Simulation summary

CaAu3AlSn (space group C2/c, No. 15) was studied in r²SCAN, where its gold 5d occupation number per atom equals 9.7, its Au 5d-band center vs. EF (occupied states) equals -5.08 eV, its aluminum 3p occupation number per atom equals 2.3, its Al 3p-band center vs. EF (occupied states) equals -4.13 eV, its tin 5s occupation number per atom equals 1.7 and its Sn 5s-band center vs. EF (occupied states) equals -7.18 eV. Sr2Ca5Mg (space group I4/mmm) was studied in r²SCAN, where its net spin moment equals 0.0 Bohr magnetons per atom. Within r2SCAN+SOC, C12H16Cs2N12O16Zn (space group C2/m) is found to have a valence-band spin-splitting energy of 0.00 meV, a valence-band spin-splitting constant of 0.00 eV Å, a spin-splitting energy ΔE (CB) of 0.00 meV and a coefficient α of the linear-in-k spin splitting in the conduction band of 0.00 eV Å. Within r²SCAN, Ba2Au5Al5 (space group Amm2, No. 38) is found to have a small-sphere absorption in water over the 400–700 nm range of 16 μm²/μm³ and a small-sphere absorption in water over the 700–1350 nm range of 5.1 μm²/μm³.